Crystal, Space group, Method, Result
K2CuBr2Cl2, Cmmm, r2SCAN+rVV10, m_h* along a 1.2 m0; effective hole mass parallel to b 3.0 m0
hexagonal Ni2TiSn, "P6_3/mmc, hexagonal", r2SCAN meta-GGA, interband part of Im ε(ω) at a photon energy of 3 eV 20; interband part of Im ε(ω) at a photon energy of 5 eV 8.4
triclinic Gd4CoI5, "P-1, triclinic", r2SCAN+rVV10, calculated band gap including spin-orbit coupling 0.00 eV
tetragonal La3Ta2P2N4, "I4/mmm, tetragonal", r2SCAN meta-GGA, V_zz(Ta) 50.2 ×10²¹ V/m²; Ta-site field-gradient asymmetry parameter 0.00; absolute value of eQV_zz/h at the tantalum nucleus 3849 MHz; highest Ta NQR frequency 825 MHz; V_zz(N) 3.27 ×10²¹ V/m²; N-site field-gradient asymmetry parameter 0.35